Computed values

HSE06 run on D019 WIr3 in #194 (remark: without LO-TO splitting) finished: ω_max(Γ) = 206 1/cm
PBEsol+U run on Zn6HfO8 in #225 finished: B_0 = 151 GPa